Formula & Space group & System & Theory & Remark & Result \\
\hline
CH$_3$OH on the methylcyclopentadienyl-modified Ir(111) slab (initial MeCp surface density 1.9 per nm²) & - & 1.61 nm² surface supercell & RPBE//rev-vdW-DF2 & the same calculation in rev-vdW-DF2 missed its lab check on clean surfaces; the clean surface's cell may differ in width; it binds differently on the clean surface & ΔE$_{ads}$ relative to the clean surface (positive = weaker adsorption) 0.02 eV \\
amorphous In-Ga oxide (In:Ga = 1:2) & - & O atom (bonded to 2 In and 2 Ga; 2.51 Å from the defect) at an O vacancy (charge +2; the missing O was bonded to 1 In and 2 Ga; nearest metals Ga at 2.1 Å, Ga at 2.2 Å, In at 2.9 Å, In at 3.3 Å and Ga at 3.4 Å) & HSE06 on r²SCAN geometries & such values missed their lab check; a learned potential made the glass & nuclear quadrupole coupling constant C_Q of ¹⁷O 1.64 MHz \\
InP & F-43m & recoiling In atom, bonded to 4 P, 144-atom cell at 0 K, kicked along [0.34 0.92 -1], 49° from pointing at a bonded neighbour, on a line that passes 1.0 Å from the In atom 4.0 Å ahead, one trajectory after a recoil of 14.3 eV & r²SCAN molecular dynamics & - & displacement of the primary knock-on atom from its lattice site at 76.85 fs 2.87 angstrom; displacement of the primary knock-on atom from its lattice site at 113.93 fs 3.46 angstrom; displacement of the primary knock-on atom from its lattice site at 169.98 fs 4.06 angstrom; displacement of the primary knock-on atom from its lattice site at 248.25 fs 4.54 angstrom; displacement of the primary knock-on atom from its lattice site at 374.22 fs 4.68 angstrom; displacement of the primary knock-on atom from its lattice site at 560.76 fs 5.35 angstrom \\
α-beryllium oxide & - & B-on-Be substitution adjacent to a B-on-Be substitution, charge 0, atom: O with 1 B at 1.40 Å and 2 Be at 1.57 to 1.58 Å, 1.4 Å from the defect & HSE06 ΔSCF on r²SCAN geometries & such values missed their lab check & O 1s core-level shift (CLS) referenced to the ideal bulk crystal -0.71 eV \\